Calculated properties

0.5 ML O(3-fold hollow)/Mo(110)-(2×1), S atom (in F3S; bonded to 3 F, and to O of the surface) of reacted SF6 (split into F3S (on O) and 3 × F (on Mo)), surface concentration Γ = 0.89 nm⁻² | PBEsol ΔSCF on r2SCAN+rVV10 geometries (remark: its lab check passed, but had no case like this; other products may be lower) | S 2p3/2 core-level binding energy (CLBE, Fermi-level reference, aligned to one measured peak) 167.92 eV
bare W(110) surface, S atom (bonded to 2 C, and to W of the surface) of intact adsorbed thiophene, surface concentration Γ = 0.88 nm⁻² | PBEsol ΔSCF on r2SCAN+rVV10 geometries (remark: its lab check passed, but had no case like this; at best metastable, as a reacted form is lower) | S 2p3/2 core-level binding energy (CLBE, Fermi-level reference, aligned to one measured peak) 163.34 eV
clean C54-TiSi₂(001), S atom (in F3S; bonded to 3 F, and to Si of the surface) of reacted SF6 (split into F3S (on Si) and 3 × F (on Ti)), surface concentration Γ = 0.64 nm⁻² | r2SCAN ΔSCF on r2SCAN+rVV10 geometries (remark: its lab check passed, but had no case like this; the thin slab distorts; the surface is metastable, as it has a lower form; other products may be lower) | S 2p3/2 core-level binding energy (CLBE, Fermi-level reference, aligned to one measured peak) 166.55 eV
(101) surface of α-cristobalite SiO₂ with a single-silanol density of 4.9 nm⁻², S atom (in Cl2HHfS; bonded to H and Hf; accepting an H bond from O) of the adsorbed product of the step O-HfCl3* + H2S → O-HfCl2(SH)* + HCl (earlier: HfCl4 binds at O-H and loses Cl as HCl), surface concentration Γ = 0.61 nm⁻² | r2SCAN ΔSCF on r2SCAN+rVV10 geometries (remark: its lab check passed, but had no case like this; the product may have lower forms) | S 2p3/2 XPS peak position on a binding-energy scale zeroed at the adsorbate-free surface's vacuum level and calibrated with one measured line 167.97 eV
bare, unpassivated (110) NiAl, S atom (bonded to 2 C, and to Ni of the surface) of intact adsorbed thiophene, surface concentration Γ = 1.08 nm⁻² | r2SCAN ΔSCF on r2SCAN+rVV10 geometries (remark: its lab check passed, but had no case like this) | S 2p3/2 core-level binding energy (CLBE, Fermi-level reference, aligned to one measured peak) 163.12 eV
bare Cu(111), S atom (bonded to H and C, and to Cu of the surface) of intact adsorbed PhSH, coverage 1.14 per nm² | r2SCAN ΔSCF on r2SCAN+rVV10 geometries (remark: its lab check passed, but had no case like this) | S 2p3/2 core-level binding energy (CLBE, Fermi-level reference, aligned to one measured peak) 163.99 eV
clean monoclinic ZrO₂(1̄11) slab, S atom (in SH; bonded to H, and to Zr of the surface) of reacted H2S (split into SH (on Zr) and H (on O)), surface concentration Γ = 0.75 nm⁻² | HSE06 ΔSCF on r2SCAN+rVV10 geometries (remark: its lab check passed, but had no case like this; other products may be lower) | S 2p3/2 XPS peak position on a binding-energy scale zeroed at the adsorbate-free surface's vacuum level and calibrated with one measured line 166.64 eV
structural model 3 of SiO₂ on (001)-oriented Si, added S atom (bonded to 2 Si at 2.12 Å with an angle of 114°; 1.9 Å into the Si from the interface) at a regular Si-Si bond with added S (charge 0; 1.5 Å into the Si from the interface) in a stack | HSE06 ΔSCF (remark: atoms' shifts narrowly missed their lab check; one small model of the interface) | S 2p3/2 core-level binding energy referenced to the Si VBM, calibrated against one measured line 161.40 eV
gaseous tert-butanethiol (tBuSH), S atom (bonded to H and C), molecule in isolation | r2SCAN ΔSCF on r2SCAN+rVV10 geometries | S 2p3/2 binding energy (referenced to the vacuum level, calibrated to one measured line) 168.75 eV | S 2p3/2 binding energy shift relative to S bonded to 2 H in gas-phase H₂S -1.45 eV | initial-state component of the S 2p3/2 binding energy shift with respect to S coordinated by 2 H atoms in gaseous H₂S -0.58 eV | final-state relaxation contribution to the S 2p3/2 chemical shift from sulfur bonded to 2 hydrogen atoms in the free H₂S molecule -0.87 eV
(0001) face of hexagonal-phase La₂O₃ after hydroxylation, with OH at an areal density of 10.0 nm⁻², S atom (in C2H5S; bonded to C, and to 2 La of the surface; accepting an H bond from O) of the adsorbed product of the step OH* + EtSH → SEt* + H2O, surface concentration Γ = 0.83 nm⁻² | r2SCAN ΔSCF on r2SCAN+rVV10 geometries (remark: its lab check passed, but had no case like this; one of several forms of this termination; the surface is metastable, as it has a lower form; the product may have lower forms; a little less sure, as it converged slowly) | S 2p3/2 XPS peak position on a binding-energy scale zeroed at the adsorbate-free surface's vacuum level and calibrated with one measured line 165.02 eV
clean Si-Co-Si trilayer-terminated CoSi₂(111), S atom (in SH; bonded to H, and to Si and Co of the surface) of reacted H2S (split into SH (on Co and Si) and H (on Co)), surface concentration Γ = 0.91 nm⁻² | PBEsol ΔSCF on r2SCAN+rVV10 geometries (remark: its lab check passed, but had no case like this; other products may be lower) | S 2p3/2 core-level binding energy (CLBE, Fermi-level reference, aligned to one measured peak) 162.63 eV
bare Co(0001), S atom (in C6H5S; bonded to C, and to 2 Co of the surface) of reacted PhSH (split into C6H5S (on Co) and H (on Co)), coverage 1.19 per nm² | PBEsol ΔSCF on r2SCAN+rVV10 geometries (remark: its lab check passed, but had no case like this; other products may be lower) | S 2p3/2 core-level binding energy (CLBE, Fermi-level reference, aligned to one measured peak) 162.38 eV
bare Ru(0001) surface, S atom (bonded to 4 F, and to 2 Ru of the surface) of intact adsorbed SF4, surface concentration Γ = 0.99 nm⁻² | PBEsol ΔSCF on r2SCAN+rVV10 geometries (remark: its lab check passed, but had no case like this; at best metastable, as a reacted form is lower) | S 2p3/2 core-level binding energy (CLBE, Fermi-level reference, aligned to one measured peak) 166.26 eV
Ge(100)-(2×1):H,SH with one of each on every dimer and all SH along the same edge of the row, surface S atom (bonded to H and Ge; 0.1 Å below the surface's top heavy atom; one of 4 alike) | r2SCAN ΔSCF on r2SCAN+rVV10 geometries (remark: its lab check passed, but had no case like this) | S 2p3/2 binding energy (referenced to the vacuum level, calibrated to one measured line) 167.14 eV
bare NiSi(010), in the setting Pnma, whose b is the shortest axis, S atom (bonded to 2 Si and Ni of the surface) of adsorbed atomic S, coverage 0.89 per nm² | RPBE ΔSCF on r2SCAN+rVV10 geometries (remark: its lab check passed, but had no case like this; the thin slab distorts; the surface is metastable, as it has a lower form; a bond of the surface opens) | S 2p3/2 core-level binding energy (CLBE, Fermi-level reference, aligned to one measured peak) 161.81 eV
bare Rh(111) surface, S atom (bonded to H and C, and to 2 Rh of the surface) of intact adsorbed EtSH, surface concentration Γ = 1.01 nm⁻² | PBEsol ΔSCF on r2SCAN+rVV10 geometries (remark: its lab check passed, but had no case like this; at best metastable, as a reacted form is lower) | S 2p3/2 core-level binding energy (CLBE, Fermi-level reference, aligned to one measured peak) 164.01 eV